First-principles data

Crystal  Space group  Case  Method  Remark  Result
Zr3TaN2  Cmcm  -  PBEsol  -  average DOS within approximately ±0.4 eV of the Fermi level 0.437 states/eV per atom
tetragonal MoGe2  -  Hf on the Mo site, 1 in 16  SOGGA  -  average DOS within approximately ±0.4 eV of the Fermi level 0.301 states/eV per atom
MoSi2-type Au2Al  I4/mmm  As substituting for Al, 1 in 9  r2SCAN  -  average DOS within approximately ±0.4 eV of the Fermi level 0.249 states/eV per atom
Sc4Te4Se  C2/m, No. 12  Br on the Te site (5-fold site), 1 in 12  SOGGA  -  average DOS within approximately ±0.4 eV of the Fermi level 0.487 states/eV per atom
CaCuSn  P31m  -  rVV10  -  average DOS within approximately ±0.4 eV of the Fermi level 0.475 states/eV per atom
Ta2Au  P-1, No. 2  -  HSE12s  -  average DOS within approximately ±0.4 eV of the Fermi level 0.626 states/eV per atom
HfZr12Al3  P4/mmm, No. 123  neutral Zr vacancy (site 5 of 5), 32-atom cell  PBEsol  -  average DOS within approximately ±0.4 eV of the Fermi level 1.075 states/eV per atom
KNaZnCdBiSb  Cm, No. 8  -  LDA  -  average DOS within approximately ±0.4 eV of the Fermi level 0.083 states/eV per atom
Zr3Fe2Cu2P4  P-3m1, No. 164  Hf on the Zr site (next to 6 Cu and 6 P), 1 in 9  r2SCAN  -  average DOS within approximately ±0.4 eV of the Fermi level 0.446 states/eV per atom
TaMo3Se7Cl  Amm2, No. 38  close pair  rVV10  -  average DOS within approximately ±0.4 eV of the Fermi level 0.543 states/eV per atom; pair interaction energy (negative = attractive) 0.331 eV
V12Ir3Rh  Fm-3  -  mBEEF  -  average DOS within approximately ±0.4 eV of the Fermi level 0.760 states/eV per atom
La4Ni3Sb8  P-4m2  neutral Ni vacancy (site 2 of 3), 30-atom cell  HSE06  doubtful  average DOS within approximately ±0.4 eV of the Fermi level 0.435 states/eV per atom